Simulation summary

When S on O's site next to Zr on Hf's site in monoclinic HfO2 (space group P21/c) (in its lowest form at each charge) is calculated with hybrid DFT (HSE06) (remark: not checked against measurements), the lowest principal value of the elastic dipole (positive if it expands the crystal) (charge +2, Fermi level at the valence band top) is 5.7 eV, the middle principal value of the elastic dipole (positive if it expands the crystal) (charge +2, Fermi level at the valence band top) is 12.1 eV and the highest principal value of the elastic dipole (positive if it expands the crystal) (charge +2, Fermi level at the valence band top) is 18.9 eV.

When the point defect Pt(i) in trigonal Ta2N (tantalum heminitride) (space group No. 162) is calculated with optB86b-vdW on r2SCAN geometries (remark: not checked against measurements), the solution energy (against bulk Pt) is 5.48 eV.